Calculated properties

Task: estimate the DFT-HSE06 result for Mo1 S1 Se1 in P-6m2.
Answer: high-frequency dielectric constant 12.1, real part of the refractive index 3.48, birefringence 1.439, normal-incidence reflectivity from ε∞ 0.306 and high-frequency polarizability α∞ 10.9 Å³ per formula unit